At the scalar-relativistic CCSD(T) level, the germanium–lutetium neutral-atom pair in isolation (most stable electronic state found, E = 0 for the dissociated atoms) (remark: not checked against measurements) shows an interaction potential at an internuclear distance of 1 Å of 174.1 eV, an interaction potential at an internuclear distance of 1.1 Å of 110.6 eV, an interaction potential at an internuclear distance of 1.2 Å of 70.67 eV, an interaction potential at an internuclear distance of 1.3 Å of 45.38 eV, an interaction potential at an internuclear distance of 1.4 Å of 29.23 eV and an interaction potential at an internuclear distance of 1.5 Å of 18.79 eV.
According to scalar-relativistic MP2, the krypton–silver neutral-atom pair in isolation (most stable electronic state found, E = 0 for the dissociated atoms) (remark: not checked against measurements) has an interaction potential at an internuclear distance of 3 Å of 0.075 eV.
At the scalar-relativistic CCSD(T) level, the arsenic–platinum neutral-atom pair in isolation (most stable electronic state found, E = 0 for the dissociated atoms) (remark: not checked against measurements; lacks spin-orbit coupling, which matters here) shows an interaction potential at an internuclear distance of 1.8 Å of -0.313 eV and an interaction potential at an internuclear distance of 2 Å of -2.961 eV.
According to scalar-relativistic Hartree-Fock, the strontium–bismuth neutral-atom pair in isolation (most stable electronic state found, E = 0 for the dissociated atoms) (remark: not checked against measurements; lacks spin-orbit coupling, which matters here) has an interaction potential at an internuclear distance of 1.8 Å of 18.20 eV, an interaction potential at an internuclear distance of 2 Å of 9.840 eV, an interaction potential at an internuclear distance of 2.2 Å of 5.503 eV, an interaction potential at an internuclear distance of 2.4 Å of 2.951 eV, an interaction potential at an internuclear distance of 2.6 Å of 1.339 eV and an interaction potential at an internuclear distance of 2.8 Å of 0.523 eV.